Within DFT-HSE06, V2Mo3 in R-3m is found to have an energy of formation of -0.1 eV per atom. Within DFT-r2SCAN, aluminum arsenide in P4_2/mnm is found to have a computed smallest direct gap of 1.995 eV. In the lab, AlAs (F-43m) shows a smallest direct gap of 3.13 eV.